Calculated properties

[r²SCAN] Zr2Nb2AlGa (space group Imma): formation energy per atom = -0.4 eV per atom
[PET-OMat-S (machine-learned potential)] Zn2Hg3Te5 (space group Cm, No. 8): formation energy per atom = -0.3 eV per atom
[r²SCAN] W2TiSi2C5 (space group P3m1): formation energy per atom = 0.1 eV per atom
[MS0] Sr6MoW3O18 (space group R3) (remark: doubtful: it includes the strain energy of another functional's geometry): formation energy per atom = -2.7 eV per atom
[r²SCAN] LuGaO3 (space group P63/mmc): formation energy per atom = -3.0 eV per atom
[GGA-PBEsol] Al2Cu3AgCo2 (space group R3m, No. 160): formation energy per atom = -0.1 eV per atom
[r2SCAN+rVV10] TiZrSnSe6 (space group Cm, No. 8): formation energy per atom = -1.1 eV per atom
[r²SCAN] Ba2Cu2Te2Se (space group C2/m): formation energy per atom = -1.2 eV per atom
[GGA-PBEsol] TaMn2Ga (space group P4/mmm): formation energy per atom = -0.2 eV per atom
[SevenNet-l3i5 (machine-learned potential)] VTiHfS6 (space group P3m1, No. 156) (remark: doubtful: it includes the strain energy of another functional's geometry): formation energy per atom = -1.2 eV per atom
[r²SCAN] Li3AuI4 (space group Amm2): formation energy per atom = -1.1 eV per atom
[HSE] PdMoWV (space group I4mm, No. 107) (remark: doubtful: it includes the strain energy of another functional's geometry): formation energy per atom = -0.1 eV per atom
[r²SCAN] Zn2Mg2SSe2Te (space group Amm2, No. 38): formation energy per atom = -1.1 eV per atom
[MACE-MPA-0 (machine-learned potential)] Hf4C2AsS (space group P-6m2, No. 187): formation energy per atom = -1.2 eV per atom
[MS0] BeCd5Te6 (space group P3m1) (remark: doubtful: it includes the strain energy of another functional's geometry): formation energy per atom = -0.4 eV per atom
[r²SCAN] HfTiRhCu3 (space group P4mm): formation energy per atom = -0.4 eV per atom
[optB88-vdW] Al3CuRh2 (space group P4/mmm, No. 123): formation energy per atom = -0.8 eV per atom
[MACE-MPA-0 (machine-learned potential)] Hg2Cu9Ge (space group P4/mmm, No. 123): formation energy per atom = 0.1 eV per atom
[AM05] CdKFBrCl (space group P1, No. 1) (remark: doubtful: it includes the strain energy of another functional's geometry): formation energy per atom = -1.8 eV per atom
[PET-OMat-S (machine-learned potential)] Al5Ti4Sc (space group P4/mmm, No. 123): formation energy per atom = -0.4 eV per atom
[SevenNet-0 (machine-learned potential)] RuLiO3 (space group P21/m, No. 11): formation energy per atom = -1.2 eV per atom
[LAK] SrMg2As2O8 (space group R-3) (remark: doubtful: it includes the strain energy of another functional's geometry): formation energy per atom = -2.4 eV per atom
[GGA-PBEsol] CdCu4Zr (space group F-43m, No. 216): formation energy per atom = -0.2 eV per atom
[mBEEF] Ga2Rh2Sr (space group Fddd, No. 70) (remark: doubtful: it includes the strain energy of another functional's geometry): formation energy per atom = -0.8 eV per atom
[SevenNet-l3i5 (machine-learned potential)] Pb2Zr3O8 (space group C2/m): formation energy per atom = -2.6 eV per atom
[GGA-PBEsol] Mg3Al3Si2TaO14 (space group P321): formation energy per atom = -2.9 eV per atom
[PET-MAD-S 1.6 (machine-learned potential)] InGeTe2 (space group Imma, No. 74): formation energy per atom = -0.2 eV per atom
[MACE-MPA-0 (machine-learned potential)] TiSc2SrO6 (space group P4/mmm, No. 123): formation energy per atom = -2.7 eV per atom
[r²SCAN] Rh2MnYLa (space group Pmmm, No. 47): formation energy per atom = -0.7 eV per atom
[r2SCAN+D3(BJ)-ATM] Mg4Se2I3Br (space group Cm, No. 8): formation energy per atom = -1.5 eV per atom
[BEEF-vdW] WInOBr4 (space group C2/m) (remark: doubtful: it includes the strain energy of another functional's geometry): formation energy per atom = -1.0 eV per atom
[r²SCAN] AlGaPSb (space group P-4m2, No. 115): formation energy per atom = -0.4 eV per atom